DFT results

formula & theory & remark & Γ_hop per path in the second easiest direction at 25 °C [s⁻¹] & Γ_hop per path in the second easiest direction at 100 °C [s⁻¹] & Γ_hop per path in the second easiest direction at 250 °C [s⁻¹] & Γ_hop per path in the second easiest direction at 400 °C [s⁻¹] \\
\hline
O adatom on Ag(110) & transition-state theory on RPBE with r2SCAN+rVV10's prefactor & the same calculation in r2SCAN+rVV10 missed its lab check on barriers & 6.1e+06 & 7.4e+07 & 1.3e+09 & 6e+09 \\